DFT results

When LuMoO4I (C2/m) is calculated with GGA-PBEsol (remark: without LO-TO splitting), the highest zone-center phonon is 935 cm⁻¹.